First-principles data

We ran HSE06 on the (001) surface plane of orthorhombic InBr2 (#52) (15.5 Å slab) and found that its surface energy is 0.02 J/m2. We ran SevenNet-l3i5+D3(BJ) (machine-learned potential) on the (001) surface plane of alpha-BaCu2S2 (20.4 Å slab) and found that its surface energy is 0.84 J/m2. When the (010) surface of CuGa2AsSe2 (Cmc21) (6.8 Å film) is calculated with vdW-DF (remark: doubtful: it includes the strain energy of another functional's geometry), the surface energy is 0.29 J/m2. We ran LDA on the (100) surface plane of triclinic Ta2Mo9 (#2) (15.5 Å slab) (remark: doubtful: it includes the strain energy of another functional's geometry) and found that its surface energy is 3.77 J/m2. When the (100) surface plane of tetragonal NaAgIn2Te4 (#121) (9.6 Å slab) is calculated with r²SCAN+rVV10, the surface energy is 0.63 J/m2. We ran AM05 on the (11-20) surface of CuCrS2 (R3m) (3.5 Å film) (remark: doubtful: it includes the strain energy of another functional's geometry) and found that its surface energy is 0.56 J/m2. When the (001) surface of BaMg2Au (Cmcm) (12.6 Å film) is calculated with r2SCAN, the surface energy is 0.69 J/m2. When the (101) surface plane of tetragonal NbAu2Zn3 (#123) (11.1 Å slab) is calculated with PET-OMat-S (machine-learned potential), the surface energy is 1.15 J/m2.